DFT results

r2SCAN meta-GGA run on Am4S7 in P-42m finished: net moment = 2.20 μB/atom